{"formula": "RuOs₃Al₈", "sg": "#71", "xc": "DFT-PBEsol", "average distance d_avg from Ru to the 14 nearest atoms [Å]": 2.786}